Zn2Ge2PAs3 (space group P1, #1), atomic ordering with P1 symmetry
functional: r2SCAN
calculated density: 5.028 g cm⁻³
average distance from each atom to its closest neighbor: 2.379 Å
a-axis length: 6.838 Å
b: 6.861 Å
cell length c: 7.940 Å

Hf3GeSn2 (space group P3m1, #156)
functional: r2SCAN
calculated density: 8.333 g cm⁻³
average distance from each atom to its closest neighbor: 2.779 Å
a-axis length: 4.489 Å
cell length c: 19.31 Å
mean distance d_avg of the 4 nearest atoms from the Hf site: 2.869 Å

Au6InSn (space group Pmmm, #47)
functional: r2SCAN
calculated density: 15.25 g cm⁻³
average distance from each atom to its closest neighbor: 2.790 Å

CaMn2As2 (space group P4/nmm, #129)
functional: r2SCAN
remark: not the ground state
calculated density: 4.815 g cm⁻³
average distance from each atom to its closest neighbor: 2.696 Å
a-axis length: 4.525 Å
cell length c: 10.10 Å
mean radius of the first coordination shell around the manganese site: 2.588 Å